DFT results

compound, space group, theory, result, expt.
BBr2CsF4Pb, "P-4m2, no. 115", r²SCAN shifted to the HSE06 gap + spin-orbit coupling, ordinary refractive index at 589 nm 2.07; refractive index nc at 589 nm 1.68, -
chromium zirconium tin oxide (CrZrSnO6), "P42nm, no. 102", r²SCAN+U shifted to the HSE06 gap, ordinary refractive index at 589 nm 2.51; refractive index nc at 589 nm 2.46, -
magnesium chromium fluoride (MgCrF6), "P312, no. 149", r²SCAN+U shifted to the HSE06 gap, ordinary refractive index at 589 nm 1.64; refractive index nc at 589 nm 1.65, -
BaGa2Ge2O8, "C2/c, no. 15", r²SCAN shifted to the HSE06 gap, refractive index at 589 nm in a direction 37° from the a axis 1.67; refractive index n along [010] at λ = 589 nm 1.68; refractive index n for 589 nm light polarised at 25° to the c axis 1.70, -
lanthanum scandium sulfide (La3ScS6), "Pnnm, no. 58", r²SCAN shifted to the HSE06 gap, index of refraction for a-polarized light (589 nm) 2.84; refractive index n along [010] at λ = 589 nm 2.88; refractive index nc at 589 nm 2.85, -
lead hafnium sulfide (Pb2HfS4), "Pbam, no. 55", r²SCAN shifted to the HSE06 gap + spin-orbit coupling, index of refraction for a-polarized light (589 nm) 4.06; refractive index n along [010] at λ = 589 nm 3.49; refractive index nc at 589 nm 3.80, -
AlB2MnO8Pb2, "P21/c, no. 14", r²SCAN+U shifted to the HSE06 gap, refractive index n along [010] at λ = 589 nm 1.96; refractive index at 589 nm in a direction 60° from the a axis 2.05; refractive index n for 589 nm light polarised at 25° to the c axis 2.12, -
BFMn2O3, "Pnma, no. 62", r²SCAN+U shifted to the HSE06 gap, index of refraction for a-polarized light (589 nm) 1.76; refractive index n along [010] at λ = 589 nm 1.72; refractive index nc at 589 nm 1.74, -
K2HgCl4·H2O, Pbam, r²SCAN shifted to the HSE06 gap, index of refraction for a-polarized light (589 nm) 1.73; refractive index n along [010] at λ = 589 nm 1.80; refractive index nc at 589 nm 1.74, "refractive index = 1.678 (at 589 nm, middle principal value)"
Cs2Zn2CrTe4, C2/m, r²SCAN+rVV10 shifted to the HSE06 gap, n(589 nm) nearly ⊥ ab 2.48; refractive index at 589 nm in a direction 7° from the a axis 2.65; refractive index n along [010] at λ = 589 nm 2.66, -
C3H12BiCl3N6S3, "Cc, no. 9", r²SCAN shifted to the HSE06 gap + spin-orbit coupling, index of refraction for a-polarized light (589 nm) 2.02; refractive index n along [010] at λ = 589 nm 2.06; refractive index nc at 589 nm 2.11, -
yttrium copper sulfide (YCuS2), "R-3m, no. 166", r²SCAN+rVV10 shifted to the HSE06 gap, ordinary refractive index at 589 nm 2.28; refractive index nc at 589 nm 2.45, -
BaAg2GeF8, P2/m, r²SCAN shifted to the HSE06 gap, refractive index n for 589 nm light polarised at 26° to the c axis 1.55; refractive index n along [010] at λ = 589 nm 1.56; refractive index at 589 nm in a direction 34° from the a axis 1.57, -
rubidium gold arsenide (RbAu2As), "Cmcm, no. 63", r²SCAN+rVV10 shifted to the HSE06 gap, index of refraction for a-polarized light (589 nm) 4.59; refractive index n along [010] at λ = 589 nm 2.76; refractive index nc at 589 nm 2.98, -
Cl2ILu, "C2/m, no. 12", r²SCAN+rVV10 shifted to the HSE06 gap, refractive index n for 589 nm light polarised at 38° to the c axis 1.87; refractive index at 589 nm in a direction 49° from the a axis 1.96; refractive index n along [010] at λ = 589 nm 1.98, -
CrSbSe, "P21/c, no. 14", r²SCAN shifted to the HSE06 gap, refractive index at 589 nm in a direction 48° from the a axis 4.18; refractive index n along [010] at λ = 589 nm 4.80; refractive index n for 589 nm light polarised at 32° to the c axis 5.14, -
lithium nickel manganese oxide (Li5Ni3Mn2O10), "P-1, no. 2", r²SCAN+U shifted to the HSE06 gap, refractive index at 589 nm in a direction 37° from the a axis 0.71; n(589 nm) at 34° from the b axis 2.32; refractive index n for 589 nm light polarised at 45° to the c axis 2.42, -
C22H12Cl2N2O, "P-1, no. 2", r²SCAN+rVV10 shifted to the HSE06 gap, refractive index n for 589 nm light polarised at 42° to the c axis 1.70; n(589 nm) at 36° from the b axis 2.13; refractive index at 589 nm in a direction 23° from the a axis 2.17, -
KHSi2O5, Pnma, r²SCAN shifted to the HSE06 gap, index of refraction for a-polarized light (589 nm) 1.54; refractive index n along [010] at λ = 589 nm 1.50; refractive index nc at 589 nm 1.51, "KHSi2O5 (orthorhombic): refractive index = 1.53 (at 589 nm, single value), refractive index = 1.53"
cesium zinc iron oxide (Cs6ZnFeO5), "Cm, no. 8", r²SCAN+U+rVV10 shifted to the HSE06 gap, refractive index at 589 nm in a direction 30° from the a axis 1.97; refractive index n along [010] at λ = 589 nm 1.98; refractive index n for 589 nm light polarised at 36° to the c axis 1.99, -
BaLaCuS3, Pnma, r²SCAN+rVV10 shifted to the HSE06 gap, index of refraction for a-polarized light (589 nm) 2.63; refractive index n along [010] at λ = 589 nm 2.63; refractive index nc at 589 nm 2.54, -
C14H12Cl4Sn, "C2/c, no. 15", r²SCAN+rVV10 shifted to the HSE06 gap, refractive index n along [010] at λ = 589 nm 1.83; n(589 nm) nearly ⊥ ab 1.96; refractive index at 589 nm in a direction 5° from the a axis 2.02, -
TlGeSbO4, P21/m, r²SCAN+rVV10 shifted to the HSE06 gap, refractive index n for 589 nm light polarised at 23° to the c axis 2.09; refractive index n along [010] at λ = 589 nm 2.16; refractive index at 589 nm in a direction 55° from the a axis 2.19, -
KLaNaO5Ta, "P4/nmm, no. 129", r²SCAN shifted to the HSE06 gap, ordinary refractive index at 589 nm 1.87; refractive index nc at 589 nm 1.86, -